Calculated properties

high quartz (silica), +4.5% [1-100] uniaxial strain, lateral dimensions fixed
functional: r²SCAN
mean nearest-neighbour (NN) spacing: 1.625 Å
distance from oxygen to the closest atom in its first coordination shell: 1.619 Å
maximum first-shell bond length around oxygen: 1.630 Å